| Crystal | System | Functional | Remark | Mean anion–cation relative displacement [Å] | Effective charge per anion over the polarisation reversal path [e] |
|---|---|---|---|---|---|
| Hf0.5Zr0.5O2:Cr (Pca2₁, 18.8% cation-site substitution, 4.69% of O sites vacant for charge balance) | zero stress, single Hf13Zr13Cr6O61 SQS, homogeneous polarization switching via Pbcm, O ions crossing the cation planes | r2SCAN+rVV10 | an electronic state is unsure | 0.849 | -2.04 |